Within r2SCAN+rVV10, one Kr atom in amorphous HfSiO4 (at one cell's lowest site, centred 2.59 Å from the nearest atom of the undisturbed glass, closest contact Kr to O 2.82 Å) (remark: not checked against measurements; a learned potential made the glass) is found to have an incorporation energy relative to the isolated gas species (negative if bound) of 0.22 eV and a ΔZPE of dissolution of 0.02 eV.
SiMe3Cl adsorbed on hydroxylated monoclinic HfO2(-111), with 2.3 terminal OH and 2.3 bridging OH per nm² (coverage 0.76 per nm², intact) was studied in rev-vdW-DF2//r2SCAN+rVV10 (remark: not checked against measurements; at best metastable, as a reacted form is lower in r2SCAN+rVV10), where its energy of adsorption, negative when adsorption is favorable equals -0.68 eV.